Calculated properties

1. Ga4PtRh3 (I4/mmm): DFT (r2SCAN) L* (CIELAB colour) 73, a* (CIELAB colour) -2, b* coordinate in CIELAB colour space 0.00, C* 2